HSE06, with r2SCAN's spin-orbit correction predicts that TeSe2 in Ama2 (light: 520, lifetime: 1, gap: HSE06, bands: semilocal) has a calculated absorber band gap in the cell of 1.71 eV.
DFT-r2SCAN gives CsBeVS3 in Pnma (remark: the magnetic order is undecided) a highest magnetic moment on any atom of 1.72 Bohr magnetons, a μ_0M_s of 0.17 T and a magnetic energy difference ΔE = E_other − EFM (lowest-energy other order) of 0.0 meV per magnetic atom.